DFT results

According to PBE, a (100) slab of orthorhombic ordered Cd$_{0.8}$Hg$_{0.2}$Te (space group Imm2, No. 44) (film 4.7 angstroms in thickness) has an IP of 5.33 eV.
According to PBEsol, a (101) slab of defect stannite zinc indium selenide (film 10.2 angstroms in thickness) has an IP of 5.72 eV.
According to PBE+D3(BJ), a two-dimensional crystal of rhombohedral ordered In$_{0.5}$Ga$_{0.5}$S$_{0.5}$Se$_{0.5}$ (space group R3m, No. 160) (number of layers: 1) has an IP of 5.86 eV.
At the r2SCAN+D3(BJ) level, a two-dimensional crystal of rhombohedral Hf$_{3}$SSe$_{5}$ (space group R3, No. 146) (number of layers: 1) shows an IP of 6.01 eV.
At the PBEsol level, a two-dimensional crystal of trigonal platinum disulphide (PtS$_{2}$) (space group P$\bar{3}$m1, No. 164) (number of layers: 1) shows an IP of 6.18 eV.
According to LDA, a two-dimensional crystal of monoclinic diarsenic triselenide (As$_{2}$Se$_{3}$) (space group C2/m, No. 12) (2L) has an IP of 5.15 eV.
According to HSE06@PBE, a (100) slab of orthorhombic Li$_{2}$Sr$_{2}$CTe (space group Pmn2$_{1}$, No. 31) (film 8.2 angstroms in thickness) has an IP of 2.78 eV.
According to HSE06, a two-dimensional crystal of Hf$_{3}$S$_{5}$Se has an IP of 6.81 eV.
According to HSE06@PBE, a (100) slab of tetragonal Cd$_{2}$ZnSe$_{3}$ (space group I$\bar{4}$m2, No. 119) (film 4.3 angstroms in thickness) has an IP of 6.30 eV.
According to rev-vdW-DF2, a two-dimensional crystal of rhombohedral SnSb$_{2}$Te$_{4}$ (space group R$\bar{3}$m, No. 166) (2L) has an IP of 4.87 eV.
Measurements on ZnSe (phase not stated) find an ionisation energy of 6.82 eV (photothreshold). At the r2SCAN+D4 level, the (11-20) surface of wurtzite ZnSe (space group P63mc) (8.1 Å film) shows an IP of 6.13 eV.
At the PBE+D3(BJ) level, a two-dimensional crystal of monoclinic ordered Sb$_{2}$S$_{0.5}$Se$_{0.5}$Te$_{2}$ (space group Pm, No. 6) (2L) (remark: doubtful) shows an IP of 5.46 eV.
At the HSE06 level, the (11-20) face of Zn2AsBr (space group R3m) (4.1-Å-thick slab) shows an IP of 6.19 eV.
According to RPBE, a (100) slab of orthorhombic In$_{2}$AlAs$_{2}$Sb (space group Imm2, No. 44) (film 4.4 angstroms in thickness) has an IP of 5.03 eV.
According to PBE, a (100) slab of t-hafnium(IV) oxide (film 5.4 angstroms in thickness) has an IP of 4.85 eV.
At the HSE06@PBE level, substitutional Pb on the Ge site in a sheet of germanium(II) selenide (GeSe) (1 out of 16) (remark: doubtful) shows an IP of 4.34 eV.
According to LDA, the (010) surface of Sb4S3Te3 (space group C2/m) (8.1 Å film) has an IP of 5.07 eV.
At the PBE level, a (11$\bar{2}$0) slab of trigonal Cd$_{2}$ZnTe$_{3}$ (space group P3m1, No. 156) (film 6.8 angstroms in thickness) shows an IP of 5.28 eV.
At the PBEsol level, a two-dimensional crystal of Mo$_{3}$SeS$_{5}$ (remark: doubtful) shows an IP of 5.70 eV.
At the PBE level, a (11$\bar{2}$0) slab of trigonal Ga$_{2}$NP (space group P3m1, No. 156) (film 7.0 angstroms in thickness) shows an IP of 5.32 eV.
According to PBE0@PBE, a two-dimensional crystal of ordered Hf$_{0.75}$Zr$_{0.25}$S$_{2}$ has an IP of 7.32 eV.
According to LDA, a (110) slab of thortveitite-type indium digermanate (film 5.2 angstroms in thickness) has an IP of 7.71 eV.
According to PBE+D3(BJ), a two-dimensional crystal of rhombohedral MoAsI (space group R3m, No. 160) (number of layers: 1) (remark: doubtful) has an IP of 5.63 eV.
According to PBE, a two-dimensional crystal of 2H-WSSe (space group P6$_{3}$mc, No. 186) (3L) (remark: doubtful) has an IP of 5.52 eV.
At the HSE06 level, a two-dimensional crystal of gallium monoselenide (GaSe) shows an IP of 6.36 eV.
According to LDA, a two-dimensional crystal of monoclinic ordered W$_{0.5}$Mo$_{0.5}$S$_{2}$ (space group Pm, No. 6) (number of layers: 1) has an IP of 6.07 eV.
In the lab, NaCl (Fm-3m) shows an ionisation energy of 8.54 eV (photoelectric threshold). According to PBEsol, the (110) surface of rock-salt NaCl (space group Fm-3m) (15.8 Å film) has an IP of 6.24 eV.
According to rev-vdW-DF2, a two-dimensional crystal of orthorhombic ordered GeTe$_{0.5}$Se$_{0.5}$ (space group Pmc2$_{1}$, No. 26) (2L) (remark: doubtful: the cells may differ in a second way, such as a distortion that only some of them made, so their differences needn't come from the stated change) has an IP of 4.40 eV.
In the lab, SiO2 (amorphous) shows an ionisation energy of 9.4 eV. According to PBEsol, a (110) slab of tetragonal silicon(IV) oxide (SiO$_{2}$) (space group I$\bar{4}$, No. 82) (film 6.3 angstroms in thickness) has an IP of 8.15 eV.
At the LDA level, a two-dimensional crystal of monoclinic HfSnS$_{4}$ (space group C2/m, No. 12) (2L) shows an IP of 6.68 eV.
At the HSE06@PBE level, a (110) slab of orthorhombic ordered Sn$_{0.5}$Si$_{0.5}$O$_{2}$ (space group C222$_{1}$, No. 20) (film 15.3 angstroms in thickness) shows an IP of 9.65 eV.
According to PW91, the (010) surface of RbAgHfTe3 (space group P21/m) (12.5 Å film) has an IP of 4.71 eV.